Calculated properties

LaLuY2O6 (space group Pm) was studied in r2SCAN, where its static dielectric constant equals 20.
post-perovskite MgSiO3 was studied in PBEsol, where its static dielectric constant equals 14. Experimentally, MgSiO3 (phase not stated) has a static permittivity of 6 (ceramic, at 1 MHz).